| formula | space group | system | theory | remark | result |
|---|---|---|---|---|---|
| Na4InI5 | Immm, No. 71 | - | PET-MAD-S 1.6 (machine-learned potential) | - | bulk modulus 17 GPa |
| TaNb2Ti2N5 | P3m1, No. 156 | in the TaNb2V2N5 lattice | HSE06 hybrid DFT | - | electronic density of states near the Fermi level (within about 0.2 eV) 0.326 states/eV per atom |
| ScBiO3 | Cc, No. 9 | +1.5% (100) biaxial strain | DFT (PBEsol) | - | wavenumber of the lowest-lying optical phonon at the Brillouin zone centre (negative if imaginary) 23.40 1/cm; direction-averaged optical dielectric constant 5.866; static refractive index n(0) averaged over directions 2.422 |
| InGaS2 | I4/mcm, No. 140 | in the InAlS2 lattice | r2SCAN meta-GGA | - | electronic density of states near the Fermi level (within about 0.2 eV) 0.034 states/eV per atom |
| BaPd2Pt2Ag | Imm2 | - | r2SCAN meta-GGA | without LO-TO splitting | highest phonon wavenumber at q = 0 (without LO–TO splitting) 216 1/cm |
| Zn6S2SeTe3 | P3m1, No. 156 | - | DFT (PBEsol) | - | C33 111.5 GPa; C44 23.15 GPa; Poisson's ratio (Voigt–Reuss–Hill average) 0.301; polycrystalline P-wave velocity 4.225 km/s; transverse acoustic velocity vT in polycrystalline form 2.255 km/s; elastic Debye temperature θD 260.1 K |
| Mn4Pd4Ge | I4/mmm, No. 139 | in the Ag4Pd4Ge lattice | r2SCAN meta-GGA | - | electronic density of states near the Fermi level (within about 0.2 eV) 0.459 states/eV per atom; degree of spin polarisation around EF -27.98 %; largest single-site spin moment (m_max) 4.241 Bohr magnetons |
| Zr4NiSi | I422 | - | HSE06 hybrid DFT | - | electronic density of states near the Fermi level (within about 0.2 eV) 0.823 states/eV per atom |
| Sr2HgO3 | R-3m | on the lattice of Ba2HgO3 | SCAN+rVV10 | - | computed minimum direct band gap 2.359 eV |
| Ga3P2As | P3m1, No. 156 | - | DFT (PBEsol) | - | wavenumber of the lowest-lying optical phonon at the Brillouin zone centre (negative if imaginary) 62.63 1/cm; mean phonon thermal conductivity κph at a temperature of 300 K 38.21 W m⁻¹ K⁻¹; κph(300 K) perpendicular to the c axis 41.40 W m⁻¹ K⁻¹; lattice thermal conductivity parallel to c (300 K) 31.82 W m⁻¹ K⁻¹; κl,avg (300 K, no isotope scattering) 39.56 W m⁻¹ K⁻¹ |
| Cu3WAs2 | P-4m2, No. 115 | - | PET-OMat-S (machine-learned potential) | - | average volume per atom 15.0 Å³ per atom |
| Ti3MoRu2 | P4/mmm | - | HSE06 hybrid DFT | - | electronic density of states near the Fermi level (within about 0.4 eV) 0.537 states/eV per atom |
| NbCo4Al5 | P4/mmm | - | DFT-LDA | - | ΔHf -0.61 eV atom⁻¹ |
| Y2O2BrI | P4mm, No. 99 | under +2.25% shear between [110] and [001] | HSE06+BSE | - | refractive index n at 589 nm with electron-hole interaction 2.278 |
| Na2H2Cl3F | Pm, No. 6 | - | G0W0+BSE | - | exciton binding energy (lowest direct state) 1.059 eV; optical gap (lowest bright exciton) 7.320 eV; refractive index n at 589 nm with electron-hole interaction 1.578 |
| Ti5W | P-1 | - | DFT (PBEsol) | - | wavenumber of the lowest-lying optical phonon at the Brillouin zone centre (negative if imaginary) 111.2 1/cm |